NbWSe4 in P-6m2, +1.2% biaxial strain in the (0001) plane / r2SCAN / DOS within ~0.2 eV of EF 0.446 states/eV per atom
WMoO5 in C2/m, #12, C2/m ordering, 86% unlike pairs / PBEsol / DOS within ~0.4 eV of EF 0.357 states/eV per atom / spin polarization P close to the Fermi level 6.97 % / maximum site-projected spin moment 0.642 μ_B / relative energy E_rel (reference: Amm2 ordering) 8.635 meV per atom
Zr2CoCu in Pm, #6 / SevenNet-l3i5 (machine-learned potential) / bulk elastic modulus 115 GPa
PbSrTi2O6 in P4/mmm, #123, P = 20 GPa / r2SCAN / cell parameter a 5.394 Å / c 3.816 Å / calculated density 7.277 g/cm^3 / mean NN distance 2.064 Å / shortest Sr nearest-neighbour distance 2.681 Å / longest Sr–neighbour distance in the first coordination sphere 2.697 Å
MnCoS in F-43m, #216 / LDA (remark: without LO-TO splitting) / highest phonon wavenumber at q = 0 (without LO–TO splitting) 298 cm-1
ordered W0.5Mo0.5 in Cmmm, #65 / SCAN (remark: doubtful: it includes the strain energy of another functional's geometry) / formation energy per atom 0.03 eV atom⁻¹
Al2PAs in P3m1, +1% biaxial strain in the (0001) plane / GFN1-xTB (tight binding) / elastic strain energy 1.851 meV per atom / ⟨σ∥⟩ (tension positive) 1.370 GPa
MgMnSc4Se8 in F-43m, #216 / PBEsol / formation energy per atom -1.44 eV atom⁻¹
cadmium selenate in Cmcm, #63 / PBE+D3(BJ) / calculated electronic band gap 1.67 eV
GaAlAsSb in P3m1 / PBE+D3 / formation energy per atom -0.24 eV atom⁻¹
InGa2AlAs4 in Pm, +1.6% uniaxial strain along [010] / HSE06@PBE / calculated smallest direct gap 1.204 eV
anti-CdI2-type CTa2 / PET-MAD-S 1.6 (machine-learned potential) / G_VRH 124.2 GPa / VRH-averaged elastic modulus E 319.0 GPa / elastic stiffness coefficient c11 429.9 GPa / elastic stiffness coefficient c12 138.7 GPa / elastic stiffness coefficient c13 156.2 GPa / elastic stiffness coefficient c33 461.5 GPa
lithium metathiogermanate in Cc, #9 / optB88-vdW (remark: doubtful) / conduction-band effective mass 0.58 mₑ
Al6S7 in P21/m, #11 / HSE06 (remark: doubtful: the step to a band edge, which was taken from another method's bands, may not hold here) / calculated smallest direct gap 0.672 eV
moly disulfide, ultrathin sheet, -1.5% uniaxial strain along the shortest lattice vector / REBO (force field) (remark: without LO-TO splitting) / highest phonon wavenumber at q = 0 (without LO–TO splitting) 504 cm-1
μ-Nb6Co7 in R-3m, +1% biaxial strain in the (0001) plane / PET-OMat-S (machine-learned potential) / average volume per atom 13.9 Å3/atom
beta-trisilicon tetranitride in P63/m, #176, starting from the P63 structure / PBE / calculated density 3.134 g/cm^3 / mean NN distance 1.744 Å / cell parameter a 7.661 Å / c 2.925 Å / smallest separation between any silicon atom and another atom 1.742 Å; vs measured: density 3.2 g/cm³ (β, whisker), a = 7.606, c = 2.909 Å (β)
ordered Mg0.5Zn0.5Cl2 in P-4m2, #115, under uniaxial strain of +2% in the [110] direction, other dimensions fixed / r2SCAN+D3(BJ) / calculated smallest direct gap 4.773 eV
CdSc2SnO6 in P-6m2, #187 / r2SCAN / calculated density 5.206 g/cm^3 / mean NN distance 2.049 Å / cell parameter a 3.539 Å / c 12.26 Å / average Sc-site bond length (6 nearest neighbors) 2.247 Å
Sc2InGaS6 in R3, #146 / PBEsol (remark: doubtful: it includes the strain energy of another functional's geometry) / formation energy per atom -1.23 eV atom⁻¹
SrAuBi in P63/mmc, #194, (10-10) in-plane biaxial strain of -1% / SevenNet-l3i5 (machine-learned potential) / elastic strain energy 0.824 meV per atom / ⟨σ∥⟩ (tension positive) -0.427 GPa
Zn2ZrTiO6 in C2/m, #12, (001) in-plane biaxial strain of -1% / PBEsol (remark: doubtful) / hole effective mass (harmonic mean over directions) 0.865 mₑ
Tl2Mn2O3 in P43212 / r2SCAN / maximum site-projected spin moment 4.370 μ_B
Ta3NbC3Si in Immm / PET-OMAD-S (machine-learned potential) / bulk elastic modulus 245 GPa